First-principles data

## Ba5GaRu2O11 in Pnma
r2SCAN meta-GGA results
V_zz(Ga): -5.08 ×10²¹ V/m²
EFG asymmetry parameter η at the Ga site: 0.79
magnitude of e²qQ/h at the Ga site: 21.0 MHz
max. NQR freq. (Ga): 11.6 MHz